Computed values

| Crystal | Case | Functional | Remark | Result |
|---|---|---|---|---|
| OH-terminated α-cristobalite SiO2(101), 4.9 single SiOH/nm² | reaction O-SiMe3* + H → O-SiMe2(CH2)* + H2 (hydrogen abstraction by a radical; following O-H* + SiMe3(NMe2) → O-SiMe3* + HNMe2; the grafted Si is bonded to one O of the surface), A = 1.63 nm² per surface cell | transition-state theory on RPBE//r2SCAN+rVV10 | not checked against measurements | log10 of the rate of crossing the barrier in s⁻¹ (from the gas at 1 Torr, per free site, 100 °C) 2.4; log10 of the rate of crossing the barrier in s⁻¹ (from the gas at 1 Torr, per free site, 200 °C) 3.0; log10 of the rate of crossing the barrier in s⁻¹ (from the gas at 1 Torr, per free site, 300 °C) 3.4; log10 of the rate of crossing the barrier in s⁻¹ (from the gas at 1 Torr, per free site, 400 °C) 3.7 |
| otherwise H-passivated Si(001)-2×1 surface with non-rebonded SB steps | reaction Si2H6(g) → SiH3* + SiH3* (dissociative adsorption) at two neighbouring atoms of a step's edge (bare Si and bare Si), A = 4.73 nm² per surface cell | transition-state theory on RPBE//r2SCAN+rVV10 | r2SCAN+rVV10 missed its lab check on barriers; a spin crossing wasn't calculated; its electronic state is in doubt | log10 of the rate of crossing the barrier in s⁻¹ (from the gas at 1 Torr, per free site, 400 °C) -8.0; log10 of the rate of crossing the barrier in s⁻¹ (from the gas at 1 Torr, per free site, 600 °C) -5.7; log10 of the rate of crossing the barrier in s⁻¹ (from the gas at 1 Torr, per free site, 800 °C) -4.2; log10 of the rate of crossing the barrier in s⁻¹ (from the gas at 1 Torr, per free site, 1000 °C) -3.2 |
| Si0.5Ge0.5(100) (2×1) reconstruction with one F on each atom of the dimers | etch step F2(g) → F (on its neighbour Si and a further Si) + F (on its neighbour Si), with the surface's Si-Si parted (the first reaction of F2 near the Ge-Si dimer bond of (*Si)2(*SiF)GeF), initial bond lengths at one Ge site: Ge–F 1.74 Å, Ge–Si 2.40, 2.41, 2.46 Å, cell area 1.22 nm² | transition-state theory on RPBE//r2SCAN+rVV10 | r2SCAN+rVV10 missed its lab check on barriers; another bond may react more easily; one random arrangement of the alloy; the saddle may be that of another motion | log10 of the rate of crossing the barrier in s⁻¹ (from the gas at 1 Torr, per free site, 25 °C) -2.4; log10 of the rate of crossing the barrier in s⁻¹ (from the gas at 1 Torr, per free site, 250 °C) 0.1; log10 of the rate of crossing the barrier in s⁻¹ (from the gas at 1 Torr, per free site, 600 °C) 1.6 |
| (0001) face of beta-Si3N4 carrying 6.0 NH2 and 6.0 NH groups per square nanometer | etch step (*N)2(*NH)Si(OH) + H2O(g) → (*N)2Si(OH)2···*NH2 (H2O adding across the Si-N back bond (to *NH)), simulation cell of 1.50 nm² | transition-state theory on HSE06-D3(BJ)//r2SCAN+rVV10 with a CCSD(T) cluster correction | r2SCAN+rVV10 missed its lab check on barriers | log10 of the rate of crossing the barrier in s⁻¹ (from the gas at 1 Torr, per free site, 25 °C) -27.1; log10 of the rate of crossing the barrier in s⁻¹ (from the gas at 1 Torr, per free site, 250 °C) -14.7; log10 of the rate of crossing the barrier in s⁻¹ (from the gas at 1 Torr, per free site, 600 °C) -8.0; log10 of the rate constant of crossing the barrier in s⁻¹ (from the adsorbed state, 25 °C) -24.9; log10 of the rate constant of crossing the barrier in s⁻¹ (from the adsorbed state, 250 °C) -9.2; log10 of the rate constant of crossing the barrier in s⁻¹ (from the adsorbed state, 600 °C) -0.9 |